Calculations on the reaction Si-Si + NH3 → Si-NH2 + H-Si of one molecule with one Si-Si bond in amorphous Si40O70 (SiOₓ, x = 1.75) (at one 2.35 Å bond picked as typical, with the attacked Si bonded to 3 O and 1 Si, and the leaving Si to 3 O and 1 Si at angles of 102°, 103° and 132° to the bond, with the molecule beside it, before it reacts) with r²SCAN+rVV10 (remark: the glass is a bond-switching model) yield a distance from the attacked Si to the leaving Si of 2.33 Å, a distance from the attacked Si to the molecule's N of 3.34 Å, a distance from the molecule's N to the transferred H of 1.02 Å and a distance from the leaving Si to the transferred H of 3.09 Å.